Simulation summary

Calculations on Ta(110) on Al-ended AlB2(0001) (aluminium diboride structure) with r²SCAN+rVV10 yield a spacing of 2.12 Å. Calculations on TaVO5(101) [Pnma] deposited on WSe2(0001) [P6_3/mmc] with r²SCAN+rVV10 yield a work of separation of 0.17 J/m², a shortest distance across of 2.91 Å and an interface dipole of 1.32 eV. With r²SCAN, we obtain for carbon substitution for arsenic at the TiN(001)/In0.5Ga0.5As(001) interface (0.72×10¹⁴ per cm²) (remark: the Fermi level reaches a band edge; an idealized interface; this method failed its lab check on Si and Ge) a shift of the electron barrier (doped less clean) of 0.48 eV. Calculations on CuPd(110) on WO3(001) (monoclinic tungsten trioxide structure) with r²SCAN+rVV10 (remark: this method failed a lab check: a work of adhesion's change between two substrates) yield a work of separation of 0.74 J/m², a work of adhesion (at most twice the metal's surface energy) of 0.74 J/m² and a contact angle of 128 degrees.